Calculations on GaBNP [#156] with PBEsol yield a Debye characteristic temperature from elastic data of 752.5 K. Calculations on ScAlP2 [#156] with PBE yield a Debye characteristic temperature from elastic data of 319.5 K. With PBE, we obtain for marcasite-type ruthenium diarsenide a Debye characteristic temperature from elastic data of 460.6 K. With PET-OMat-S (machine-learned potential), we obtain for gallium arsenide [#194] a Debye characteristic temperature from elastic data of 172.7 K. When GaAs (phase not stated) is measured, the Debye temperature is 345 K (listed as high-temperature value). Calculations on HfVO4 [#109] with PBE yield a Debye characteristic temperature from elastic data of 546.5 K. With r2SCAN, we obtain for GaAlPSb [P3m1] a Debye characteristic temperature from elastic data of 357.4 K. Calculations on ordered Ge0.75Si0.25 [#115] with PBEsol yield a Debye characteristic temperature from elastic data of 396.1 K. Calculations on Ta2Cu [#123] with PBE yield a Debye characteristic temperature from elastic data of 245.4 K. Calculations on manganese telluride [#119] with LDA yield a Debye characteristic temperature from elastic data of 83.71 K. As measured, MnTe (P63/mmc) has a Debye temperature of 166 K (calorimetric, from heat capacity at 80 to 100 K). Calculations on Ta4CN [#147] with PET-MAD-S 1.6 (machine-learned potential) yield a Debye characteristic temperature from elastic data of 403.6 K. Calculations on 2H-aluminum phosphide with r2SCAN yield a Debye characteristic temperature from elastic data of 559.5 K. As measured, AlP (F-43m) has a Debye temperature of 687 K (300 K). With PBEsol, we obtain for L10 PdPt [#123] a Debye characteristic temperature from elastic data of 279.5 K. With PBE+D3(BJ), we obtain for wurtzite aluminum arsenide a Debye characteristic temperature from elastic data of 382.5 K. In experiments on AlAs (cubic, F-43m), the Debye temperature is 417 K (300 K). With PBEsol, we obtain for YLuSi2O7 [#5] a Debye characteristic temperature from elastic data of 498.1 K. Calculations on β-cobalt with PBE yield a Debye characteristic temperature from elastic data of 502.2 K. Experiment gives Co (Fm-3m) a Debye temperature of 410 K (cubic). Calculations on In3PAsSb [Cm] with PBEsol (remark: doubtful) yield a Debye characteristic temperature from elastic data of 234.6 K. Calculations on rock-salt titanium carbide [#225] with r2SCAN yield a Debye characteristic temperature from elastic data of 956.1 K. Measurements on TiC (Fm-3m) find a Debye temperature of 916 K (single crystal). With PET-OMat-S (machine-learned potential), we obtain for InGaAlSb3 [#44] a Debye characteristic temperature from elastic data of 224.5 K.